- CoNbGe₂ (space group P4/nmm), (100) slab, slab thickness = 12.9 Å: DFT (r2SCAN) WF 4.51 eV